Simulation summary

Calculations on an O vacancy with added 2 H near the interface of HfO2/SiO2 on Si(001) (model 2) (d = 0.0 Å into Si, interface 1: upper Si(001)/SiO2) with r2SCAN (remark: one site in one model; this method missed its lab check) yield a Si-H bond length, charge state 0 of 1.489 Å, a harmonic Si-H stretch wavenumber, charge state 0 of 2154 cm-1, an anharmonic Si-H stretch wavenumber, charge state 0 of 2074 cm-1, a harmonic Si–D stretching frequency, charge state 0 of 1550 cm-1 and an anharmonic Si–D stretching-mode wavenumber (q = 0) of 1508 cm-1.

With HSE06 ΔSCF on r2SCAN+rVV10 geometries, we obtain for a surface Zr atom (bonded to 6 O, and to Cl of the adsorbate; 1.7 Å below the adsorbate-free surface's top heavy atom; one of 2 alike) beside intact adsorbed Si(nPr)Cl3 on hydroxylated m-ZrO2(-111) at a bridging OH coverage of 4.5 nm⁻² (adsorbed at an areal density of 0.75/nm²) (remark: its lab check passed, but had no case like this; partly dissociated, with a bond stretched by over 18%; its calibration, in a metal, may not carry over; at best metastable, as a reacted form is lower; a bond of the surface opens; less sure for a transition metal in a compound) a binding energy E_b of the zirconium 3d5/2 level with respect to the vacuum level of the surface without adsorbates (calibrated to one measured line) of 186.35 eV.